Calculated properties

Calculations on interstitial gallium next to magnesium substituting for gallium in β-Ga<sub>2</sub>O<sub>3</sub> (C2/m, #12) (charge +1, spin 1/2, on the Ga site with 6 O at a mean 2.00 Å, about C1 symmetry, nucleus: O with 3 Ga at 1.85 to 1.97 Å, 2.94 Å from the atom with the most spin) with DD-PBE0 on HSE06 geometries (remark: this charge is never the stable one) yield an isotropic ¹⁷O hyperfine coupling a of -85.9 MHz, an axial ¹⁷O hyperfine coupling b (A∥ = a + 2b) of -12.7 MHz, a quadrupole coupling eQVzz/h of ¹⁷O of 5.85 MHz and a net spin on the atom (in its Voronoi cell) of 0.084 electrons.
Calculations on sulfur substituting for carbon next to boron substituting for carbon in 4H-SiC (4H polytype, charge 0, spin 1/2, on the hexagonal site of C and the quasi-cubic site of C, about C1 symmetry, nucleus: Si with 3 C at 1.84 Å and 1 S at 2.28 Å, with the most spin) with DD-PBE0 on HSE06 geometries (remark: probably depends on the cell's size; the isotropic part lacks core polarization) yield an isotropic ²⁹Si hyperfine coupling a of -40.3 MHz and an axial ²⁹Si hyperfine coupling b (A∥ = a + 2b) of -25.8 MHz.
With harmonic transition-state theory on optB88-vdW//rev-vdW-DF2, we obtain for the reaction Ru(C2H5)Cp(CO)2* → Ru(C2H5)(CO)2* + (Cp)* on Ru(10-15) precovered with 8.9 O per nm² (surface cell area 1.69 nm²) (remark: the same calculation in rev-vdW-DF2 missed its lab check on clean surfaces' barriers; the layer rearranges into a higher form than its reference, and a lower one may exist; the layer has a lower arrangement that the search missed; the search may have missed a lower arrangement of the layer; DFT didn't follow the whole path; may be too fast, as any rise to the separated fragments isn't counted) a log10 of the forward rate constant in s⁻¹ (200 °C) of -5.7, a log10 of the forward rate constant in s⁻¹ (300 °C) of -2.4 and a log10 of the forward rate constant in s⁻¹ (400 °C) of -0.1.
With r2SCAN+rVV10, we obtain for B1-phase AlN with Fe occupying 8.33% of cation sites (σ = 0, single SQS configuration, Al<sub>44</sub>Fe<sub>4</sub>N<sub>48</sub>) (remark: an electronic state is unsure) a volume per cation site of 16.68 Å³ and a net spin moment of the cell (from a start with parallel spins) of 16 μB.
Calculations on gaseous MoOF2 (name: difluorooxomolybdenum) with binary-encounter-Bethe (BEB) theory on G0W0 levels//ωB97X-D3(BJ) (remark: not checked against measurements) yield an electron-impact ionization rate coefficient (Maxwellian electrons, kT = 2 eV) of 1e-16 m³/s, an electron-impact ionization rate coefficient (Maxwellian electrons, kT = 3 eV) of 9.6e-16 m³/s, an electron-impact ionization rate coefficient (Maxwellian electrons, kT = 5 eV) of 7.4e-15 m³/s and an electron-impact ionization rate coefficient (Maxwellian electrons, kT = 10 eV) of 4.5e-14 m³/s.
Calculations on Nb migration by the vacancy mechanism in AuAl2 (Fm-3m) (on Al's site, paired with a vacancy of Al) with RPBE on r2SCAN geometries (remark: not checked against measurements) yield a solute-vacancy binding energy (positive if they attract) of 0.65 eV.
With r2SCAN, we obtain for the recoil ejection of H from the surface of H-passivated Si<sub>0.5</sub>Ge<sub>0.5</sub>(100)-2×1 (one H on every dimer atom) after an uptake of 3.3 HCl/nm² (H atom 2.10 Å below the topmost atom, with 1 H-Ge bond to the surface, recoil along the outward surface normal, 1.22 nm² cell, 0 K) a length of its H-Ge bond to the surface (before the kick) of 1.54 Å and a Bader charge of the kicked H (before the kick) of -0.27 e.
Calculations on the second transition state for cleavage of the Si-N bond in the silicon nitride cluster model Si(NH<sub>2</sub>)<sub>2</sub>(OH)-NHSiH<sub>3</sub> by aqueous HF<sub>2</sub>⁻ (2 further explicit waters, etchant at 1 mol/L, associative path; at this point: Si-F forms) with ωB97M-V/SMD//B3LYP-D4 yield a Si-N Wiberg bond order (bond to the leaving group) of 0.67, an intrinsic atomic orbital charge on the central Si of 1.79 e, an intrinsic atomic orbital charge on the leaving N of -1.20 e and a Si-F Wiberg bond order (forming bond) of 0.18.
With PBEsol ΔSCF on r2SCAN+rVV10 geometries, we obtain for a Zr atom (bonded to 3 N and 2 C, and to 2 O of the surface) of intact adsorbed ZrCp(NMe2)3 on hydroxylated monoclinic ZrO2(-111), with 4.5 bridging OH per nm² (coverage 0.75 per nm²) (remark: its lab check passed, but had no case like this; partly dissociated, with a bond stretched by over 18%; its calibration, in a metal, may not carry over; a bond of the surface opens; less sure for a transition metal in a compound) a core-level Zr 3d5/2 binding energy (from the vacuum level of the adsorbate-free surface, calibrated to one measured line) of 185.38 eV.
With DD-PBE0, we obtain for oxygen interstitial defect in amorphous In-Ga-Zn oxide of metal composition In:Ga:Zn = 10:1:1 (site whose q = 0 relaxed structure is a peroxide, In–O distances 2.17 and 2.21 Å to one O and 2.16 and 2.24 Å to its partner, n-type limit with E<sub>F</sub> at the CBM, ½O<sub>2</sub> reservoir) (remark: a learned potential made the glass; not checked against measurements, and a related check on crystals missed; a single hole may be bound too weakly; one site in one model) a formation energy (charge -1) of 0.53 eV.
Calculations on a Zn atom (bonded to 4 O; 2.33 Å from the defect) at interstitial H (charge -1; as a hydroxyl; nearest metals Zn at 2.3 Å, Ga at 2.4 Å, Ga at 2.5 Å, Zn at 2.6 Å and Ga at 3.3 Å) in a-Ga-Zn-O (cation ratio Ga:Zn = 2:1) with r2SCAN (remark: such values missed their lab check; a learned potential made the glass; it may ionize in a larger cell; metals trap two of the electrons) yield a quadrupole coupling C_Q of ⁶⁷Zn of 32.8 MHz and a field-gradient asymmetry η of 0.85.
Calculations on scandium substituting for tantalum in Ta<sub>2</sub>N (P-31m, #162) with PBEsol on r2SCAN geometries (remark: not checked against measurements) yield a solution energy (against bulk Sc and bulk Ta) of -0.81 eV.